DFT results

Task: estimate the hybrid DFT (HSE06) result for a substitutional lithium impurity at the zirconium site in baddeleyite (zirconia) (charge -2, spin 1/2, about C1 symmetry, nucleus: Zr with 7 O at 2.05 to 2.25 Å, 2.23 Å from the atom with the most spin) (remark: this charge is never the stable one; the isotropic part is numerically unsure by about 3 MHz; the isotropic part lacks core polarization).
Answer: isotropic component of the ⁹¹Zr hyperfine tensor 10.7 MHz